DFT results

compound & case & method & result \\
\hline
first transition state for W–O bond cleavage in WO2(OH)-OWO2OH (WO3 cluster model) by H3PO4 in water & 3 further explicit waters, etchant at 1 mol/L, a path on which the metal first binds the new group; at this point: W-O forms & ωB97M-V/SMD//B3LYP-D4 & W-O Wiberg bond order (bond to the leaving group) 0.98; intrinsic atomic orbital charge on the central W 2.13 e; intrinsic atomic orbital charge on the leaving O -0.80 e; W-O Wiberg bond order (forming bond) 0.04 \\
first transition state for W–O bond cleavage in WO2(OH)-OWO2OH (WO3 cluster model) by HCl in water & 3 further explicit waters, etchant at 1 mol/L, its parts already together, a path on which the metal first binds the new group; at this point: W-Cl forms & ωB97M-V/SMD//B3LYP-D4 & W-O Wiberg bond order (bond to the leaving group) 0.87; intrinsic atomic orbital charge on the central W 2.10 e; intrinsic atomic orbital charge on the leaving O -0.80 e; W-Cl Wiberg bond order (forming bond) 0.09 \\
intermediate that forms as the H2PO4⁻ ion splits the W–O bond of an aqueous WO2(OH)-OWO2OH cluster used to model WO3 & 3 further explicit waters, etchant at 1 mol/L, a path on which the metal first binds the new group; at this point: with the bond whole and a new group other than water on the metal & ωB97M-V/SMD//B3LYP-D4 & W-O Wiberg bond order (bond to the leaving group) 0.39; intrinsic atomic orbital charge on the central W 2.06 e; intrinsic atomic orbital charge on the leaving O -0.85 e \\